Calculated properties

ScSi3 [Cmcm], (021) surface by r2SCAN => E_vac − E_F 4.8 eV
SrNi2Sb2 [I4/mmm], (103) surface, no spin by r2SCAN+rVV10 => E_vac − E_F 3.9 eV